wurtzite AlN in P63mc, (Si_Al + Ti_Al) complex, charge -1, spin 3/2, about C1 symmetry, nucleus: Al with 4 N at 1.82 to 1.91 Å, 3.32 Å from the atom with the most spin; HSE06; aluminum-27 nuclear quadrupole coupling eQV_zz/h -6.23 MHz; asymmetry of the EFG tensor 0.46; spin density integrated over the atom's Voronoi cell 0.013 electrons; net s-electron spin within the atom's projector augmented-wave sphere 0.003 electrons; p contribution to the site's PAW-sphere spin magnetisation 0.003 electrons; Nd↑ − Nd↓ in the atom's PAW sphere 0.002 electrons
alpha-Al2O3 in R-3c, Au_i defect, charge 0, spin 1/2, about C1 symmetry, nucleus: Al with 5 O at 1.77 to 1.99 Å, 2.41 Å from the atom with the most spin; r2SCAN on HSE06 geometries (remark: this charge is never the stable one; the sign means little, as η is near 1); aluminum-27 nuclear quadrupole coupling eQV_zz/h 5.66 MHz